Crystal, Symmetry, Method, Remark, Mixing energy relative to WMo3S5Se3 and WHf3S5Se3 in the Pm structure [meV per atom]
monoclinic Mo2HfWS5Se3, Pm, r2SCAN meta-GGA, doubtful: it includes the strain energy of another functional's geometry, 37.67